Computed values

Q: What does r2SCAN give for La4BiO4I in Cmmm?
A: The magnetic moment is 0.00 Bohr magnetons per atom.

Task: estimate the r2SCAN result for beryllium silicon nitride in P3m1.
Answer: compression modulus 276 GPa

Task: estimate the r2SCAN result for Ga2HfO3 in Cmcm.
Answer: magnetic moment 0.00 Bohr magnetons per atom

Task: estimate the r2SCAN+rVV10 result for SnGeTe2 in R-3m.
Answer: magnetic moment 0.00 Bohr magnetons per atom

Task: estimate the r2SCAN result for the (111) surface of Pt3Ge2 in Cmcm.
Answer: surface energy γ 1.18 J/m^2

Q: What does r2SCAN+U give for NiAlTaO6 in Pnn2?
A: The ΔEf is -2.36 eV atom⁻¹.

Q: What does HSE06 give for Rb6MgGe8 in Fmm2?
A: The calculated band gap is 1.63 eV.

Q: What does r2SCAN give for the (10-10) surface plane of Sc2Ni3Si in P6_3/mmc (spin polarisation off)?
A: The work function φ is 3.65 eV.